## amorphous Si3N4 with surface densities of 4.3 NH2 and 4.3 NH per nm², ethanol adsorbed, 1.16 nm² cell, gas at 10 Pa
transition-state theory on r2SCAN+rVV10 results
remark: not checked against measurements; one patch of a glass that a learned potential made; the slab has a lower form
log10 θ_eq of the intact molecule at 250 °C, neglecting reactions: -4.6

## amorphous SiO2 with 4.1 OH per nm², MoO2Cl2 adsorbed on a full inhibitor layer of trimethoxy(propyl)silane (bound by Si(nPr)(OMe)3 + H* → SiC5H13O2* + CH4O; 2.8 per nm²), less one molecule per cell,, 1.45 nm² cell, gas at 10 Pa
transition-state theory on rev-vdW-DF2//r2SCAN+rVV10 results
remark: not checked against measurements; one patch of a glass that a learned potential made; the slab has a lower form; with estimated vibrations
log10 θ_eq of the intact molecule at 400 °C, neglecting reactions: -8.5

## OH-terminated amorphous Al2O3 (7.2 OH nm⁻²), MoCl5 adsorbed on a full inhibitor layer of dichlorodimethylsilane (bound by SiMe2Cl2 + H* → SiC2H6Cl* + HCl; 3.6 per nm²), less one molecule per cell,, 1.11 nm² cell, gas at 10 Pa
transition-state theory on HSE06-D3(BJ)//r2SCAN+rVV10 results
remark: not checked against measurements; one patch of a glass that a learned potential made; the slab has a lower form; with estimated vibrations
log10 θ_eq of the intact molecule at 400 °C, neglecting reactions: -7.1

## OH-terminated amorphous HfO2 (6.7 OH nm⁻²), MoO2Cl2 adsorbed on a full inhibitor layer of trimethoxy(propyl)silane (bound by Si(nPr)(OMe)3 + H* → SiC5H13O2* + CH4O; 2.5 per nm²), less one molecule per cell,, 1.19 nm² cell, gas at 10 Pa
transition-state theory on ωB97M-V//r2SCAN+rVV10 results
remark: not checked against measurements; one patch of a glass that a learned potential made; with estimated vibrations
log10 θ_eq of the intact molecule at 400 °C, neglecting reactions: -1.6

## amorphous WO3 with 4.1 OH per nm² (a model of tungsten's native oxide), HfCl4 adsorbed on a full inhibitor layer of (dimethylamino)trimethylsilane (bound by SiMe3(NMe2) + H* → SiC3H9* + C2H7N; 2.7 per nm²), 1.46 nm² cell, gas at 10 Pa
transition-state theory on ωB97M-V//r2SCAN+rVV10 results
remark: not checked against measurements; one patch of a glass that a learned potential made; with estimated vibrations
log10 θ_eq of the intact molecule at 250 °C, neglecting reactions: -8.9

## bare Ru(0001), tricarbonyl(2,3-dimethylbutadiene)ruthenium adsorbed on a full inhibitor layer of bis(dimethylamino)dimethylsilane (bound by SiMe2(NMe2)2 → SiC6H17N2* + ½ H2; 1.9 per nm²), 1.57 nm² cell, gas at 10 Pa
transition-state theory on r2SCAN+rVV10 results
remark: not checked against measurements; with estimated vibrations
log10 θ_eq of the intact molecule at 250 °C, neglecting reactions: -10.1

## Mo (110), bare, MoCl5 adsorbed on a full inhibitor layer of CF3COOH (bound by CF3COOH → C2OF3* + O* + ½ H2; 3.9 per nm²), less one molecule per cell,, 1.54 nm² cell, gas at 10 Pa
transition-state theory on optB88-vdW//r2SCAN+rVV10 results
remark: not checked against measurements; the inhibitors move aside, over an unknown barrier; with estimated vibrations
log10 θ_eq of the intact molecule at 400 °C, neglecting reactions: -1.7

## bare TiN(100) slab, (1-ethyl-1,4-cyclohexadiene)(ethylbenzene)ruthenium adsorbed on a full inhibitor layer of butanal (bound by butanal → C4H7O* + ½ H2; 5.6 per nm²), 1.78 nm² cell, gas at 10 Pa
transition-state theory on rev-vdW-DF2//r2SCAN+rVV10 results
remark: not checked against measurements; its electronic state is in doubt; with estimated vibrations
log10 θ_eq of the intact molecule at 250 °C, neglecting reactions: -10.8